* tetragonal HLi₄N (space group I4₁/a, no. 88), Si on the N site, substitution level 1/10: DFT (r2SCAN) lattice constant a 4.911 Å, lattice constant c 10.07 Å, mean distance from the doped site to its 8 nearest neighbours 2.440 Å, change in volume per atom 5.791 %
* orthorhombic ordered W₀.₅Mo₀.₅Se₂ (space group Pmma, no. 51), ultrathin sheet, layer count 2: HSEsol electron affinity 3.8 eV
* tetragonal ordered Mg₀.₅Zn₀.₅O (space group P4/mmm, no. 123), neutral Zn-site vacancy, periodic cell with 32 atoms: WC (remark: doubtful) net spin moment of the cell 0.492 μB, largest spin moment on one atom 0.052 μB
* monoclinic C₃Mo₂W(010) (space group Cm, no. 8), thickness t = 5.8 Å: DFT (PBEsol) density of states within about 0.2 eV of the Fermi level 0.525 states/eV per atom
* K (space group Im-3m), (111) surface, 16.8 Å film: PBE+D2 (remark: doubtful: the k-mesh, or the interpolation on it, may be too coarse) work function 2.2 eV; vs experimental value: K (A2 (bcc), Im-3m): work function 2.25 eV (photoelectric)
* β-N₄Si₃: DFT (PBE) lattice constant a 7.665 Å, lattice constant c 2.927 Å, density 3.128 g/cm³, mean distance to the nearest neighbour 1.745 Å, shortest distance between two atoms 1.743 Å; vs experimental value: a = 7.608, c = 2.911 Å (β (hP14)), density 3.1 g/cm³ (β, ceramic, hot-pressed)
* orthorhombic ordered Mg₀.₈Zn₀.₂O(001) (space group Immm, no. 71), thickness t = 7.5 Å: RPBE (remark: doubtful: it includes the strain energy of another functional's geometry) surface energy 2.2 J/m2
* Al3PSb2 (space group Imm2), Si substituting for Al (next to 2 P and 2 Sb), 6.67% Si: DFT (PBEsol) lattice constant a 4.250 Å, lattice constant b 12.53 Å, lattice constant c 5.835 Å, mean distance from the doped site to its 4 nearest neighbours 2.510 Å, change in volume per atom -0.443 %
* Mo4S5SeTe2 (space group Cm), sheet, 2 layers: MACE-MPA-0+D3(BJ) (machine-learned potential) cleavage energy 0.5 J/m2
* triclinic S₄Se₂Zr₃ (space group P-1, no. 2), ultrathin sheet, thickness 1 layer: DFT-LDA electron affinity 5.5 eV
* OSn, F on the O site in a sheet, 25% F doping: DFT (PBEsol) density of states within about 0.4 eV of the Fermi level 0.399 states/eV per atom
* trigonal AgAsBiI(11-20) (space group P3m1, no. 156), thickness t = 8.5 Å: WC ionization energy 5.2 eV